Simulation summary

Q: What does TM give for cubic Pb₃SrO₄ [#221]?
A: The formation energy per atom is -1.52 eV atom⁻¹.